Calculated properties

Crystal	Space group	Case	Functional	Remark	Result
AlCo	Pm-3m	in tension along [100], other stresses relaxed	r2SCAN	run without spin, though a magnetic state lies lower at the highest stress	transverse strain ε_⊥ orthogonal to [010] and the load under an applied tensile strain of 15% -4.2 %; transverse strain ε_⊥ orthogonal to [010] and the load under an applied tensile strain of 17.5% -5.0 %; transverse strain ε_⊥ orthogonal to [010] and the load under an applied tensile strain of 20% -5.7 %; transverse strain ε_⊥ orthogonal to [010] and the load under an applied tensile strain of 22.5% -6.4 %; transverse strain ε_⊥ orthogonal to [010] and the load under an applied tensile strain of 25% -7.0 %
Ru	Fm-3m	under a constant hydrostatic pressure of 8 GPa, in tension along [100], other stresses relaxed, stress and strain counted from the hydrostatic state	r2SCAN	past the first instability in r2SCAN	transverse strain ε_⊥ orthogonal to [010] and the load under an applied tensile strain of 10% -2.7 %; transverse strain ε_⊥ orthogonal to [010] and the load under an applied tensile strain of 12.5% -3.2 %; transverse strain ε_⊥ orthogonal to [010] and the load under an applied tensile strain of 15% -3.6 %; transverse strain ε_⊥ orthogonal to [010] and the load under an applied tensile strain of 17.5% -4.1 %; transverse strain ε_⊥ orthogonal to [010] and the load under an applied tensile strain of 20% -4.6 %; transverse strain ε_⊥ orthogonal to [010] and the load under an applied tensile strain of 22.5% -5.1 %
Al2Cu	I4/mcm	C16 structure, in tension along [001], other stresses relaxed	r2SCAN	-	transverse strain along [100] at 7.5% tensile strain -2.1 %
Mo5Si3	I4/mcm	W5Si3-type structure, in tension along [110], other stresses relaxed	r2SCAN	past the first instability in r2SCAN	transverse strain ε_⊥ orthogonal to [001] and the load under an applied tensile strain of 12.5% -3.3 %; transverse strain ε_⊥ orthogonal to [001] and the load under an applied tensile strain of 15% -3.9 %; transverse strain ε_⊥ orthogonal to [001] and the load under an applied tensile strain of 17.5% -4.4 %; transverse strain ε_⊥ orthogonal to [001] and the load under an applied tensile strain of 20% -4.9 %; transverse strain ε_⊥ orthogonal to [001] and the load under an applied tensile strain of 22.5% -5.4 %
CoSi	P213	B20 structure, in tension along [111], other stresses relaxed	r2SCAN	-	transverse strain along [2-1-1] at 15% tensile strain -3.5 %; transverse strain along [2-1-1] at 17.5% tensile strain -4.0 %; transverse strain along [2-1-1] at 20% tensile strain -4.5 %; transverse strain along [2-1-1] at 22.5% tensile strain -5.0 %; transverse strain along [2-1-1] at 25% tensile strain -5.5 %; transverse strain along [2-1-1] at 27.5% tensile strain -6.0 %
V2AlC	P63/mmc	MAX-phase structure, in tension along [2-1-10], other stresses relaxed	r2SCAN	run without spin, though a magnetic state lies lower at the highest stress; past the first instability in r2SCAN	transverse strain ε_⊥ orthogonal to [0001] and the load under an applied tensile strain of 20% -2.3 %; transverse strain ε_⊥ orthogonal to [0001] and the load under an applied tensile strain of 22.5% -3.1 %; transverse strain ε_⊥ orthogonal to [0001] and the load under an applied tensile strain of 25% -3.8 %; transverse strain ε_⊥ orthogonal to [0001] and the load under an applied tensile strain of 27.5% -9.0 %
NbAl3	I4/mmm	D022 structure, under a constant hydrostatic pressure of 4 GPa, in tension along [001], other stresses relaxed, stress and strain counted from the hydrostatic state	r2SCAN	past the first instability in r2SCAN	transverse strain ε_⊥ orthogonal to [100] and the load under an applied tensile strain of 17.5% -1.5 %; transverse strain ε_⊥ orthogonal to [100] and the load under an applied tensile strain of 20% -1.6 %; transverse strain ε_⊥ orthogonal to [100] and the load under an applied tensile strain of 22.5% -1.7 %; transverse strain ε_⊥ orthogonal to [100] and the load under an applied tensile strain of 25% -1.9 %; transverse strain ε_⊥ orthogonal to [100] and the load under an applied tensile strain of 27.5% -2.0 %; transverse strain ε_⊥ orthogonal to [100] and the load under an applied tensile strain of 30% -2.1 %
Mo	Im-3m	ordered alloy with germanium at a site fraction x = 1/16 on the molybdenum sublattice, neutral Mo15Ge cell of symmetry Pm-3m, in tension along [100], other stresses relaxed	r2SCAN	-	transverse strain along [010] at 15% tensile strain -4.6 %; transverse strain along [010] at 17.5% tensile strain -5.8 %